formula, system, functional, remark, initial-state O 1s binding-energy shift (relative to its element's mean in the defect-free film) [eV], initial-state O 1s binding-energy shift (relative to the same atom without the defect) [eV]
InGaZnO4 in the amorphous phase, "O atom (bonded to 1 In, 1 Ga and 2 Zn; 3.92 Å from the defect) at an O vacancy holding one H (charge +1; as H on metal; the missing O was bonded to 1 In, 2 Ga and 1 Zn; nearest metals Zn at 2.0 Å, Ga at 2.2 Å, In at 2.3 Å, Zn at 3.3 Å and Ga at 3.4 Å)", r²SCAN, "not checked against measurements; a learned potential made the glass; includes a lasting rearrangement of the glass; without the cell's charged background, about 0.2 eV higher per unit of positive charge; with the core hole its sign may differ", -0.84, -0.06